Simulation summary

With r2SCAN, we obtain for La2CuAuIn2Ga4 [Pmm2] (1 + 1 superlattice) a density of 8.121 g/cm³, a mean distance to the nearest neighbour of 2.672 Å, a lattice constant a of 4.366 Å, a lattice constant b of 4.438 Å, a lattice constant c of 11.05 Å and a mean distance from Cu to its 5 nearest neighbours of 2.518 Å. Calculations on Cs3Rb3TeSe5 [P31m] (2 + 2 superlattice) with r2SCAN yield a density of 3.692 g/cm³, a mean distance to the nearest neighbour of 3.036 Å, a lattice constant a of 9.702 Å, a lattice constant c of 12.99 Å, a mean distance from Rb to its 6 nearest neighbours of 3.606 Å and a mean distance from Cs to its 6 nearest neighbours of 3.689 Å. With r2SCAN, we obtain for MoWIr2Co4 [Amm2] (1 + 1 superlattice) a density of 14.70 g/cm³, a mean distance to the nearest neighbour of 2.570 Å, a lattice constant a of 4.222 Å, a lattice constant b of 5.295 Å, a lattice constant c of 9.097 Å and a mean distance from W to its 12 nearest neighbours of 2.622 Å. With r2SCAN, we obtain for NaAgCu2Zr2S6 [Amm2] (1 + 1 superlattice) a density of 4.608 g/cm³, a mean distance to the nearest neighbour of 2.428 Å, a lattice constant a of 9.796 Å, a lattice constant b of 3.684 Å, a lattice constant c of 12.63 Å and a mean distance from Na to its 6 nearest neighbours of 2.948 Å. With r2SCAN, we obtain for Ca2LiCdGa6 [P-4m2] (2 + 2 superlattice) a density of 5.098 g/cm³, a mean distance to the nearest neighbour of 2.682 Å, a lattice constant a of 4.248 Å, a lattice constant c of 22.30 Å, a mean distance from Li to its 4 nearest neighbours of 2.594 Å and a mean distance from Cd to its 4 nearest neighbours of 2.679 Å. With r2SCAN, we obtain for Sr2Ag2Pd2ZnGe3 [P-4m2] (1 + 1 superlattice) a density of 7.149 g/cm³, a mean distance to the nearest neighbour of 2.703 Å, a lattice constant a of 4.473 Å, a lattice constant c of 10.30 Å, a mean distance from Pd to its 4 nearest neighbours of 2.511 Å and a mean distance from Ag to its 4 nearest neighbours of 2.696 Å. Calculations on Pb2SeS [P-3m1] (3 + 3 superlattice) with r2SCAN yield a density of 7.778 g/cm³, a mean distance to the nearest neighbour of 3.031 Å, a lattice constant a of 4.296 Å, a lattice constant c of 21.05 Å, a mean distance from S to its 6 nearest neighbours of 3.002 Å and a mean distance from Se to its 6 nearest neighbours of 3.075 Å. With r2SCAN+rVV10, we obtain for SnGeS2 [Pmc21] (3 + 3 superlattice) a density of 4.618 g/cm³, a mean distance to the nearest neighbour of 2.491 Å, a lattice constant a of 11.33 Å, a lattice constant b of 4.451 Å, a lattice constant c of 10.93 Å and a mean distance from Sn to its 3 nearest neighbours of 2.637 Å.